Simulation summary

When LuScSb (I4/mmm) is calculated with SCAN+rVV10, the cell volume per atom is 23.9 Å3/atom.